DFT results

When an isolated sheet of Bi2 S1 Sb2 Te5 is calculated with r2SCAN+D3(BJ), the electron affinity is 4.42 eV.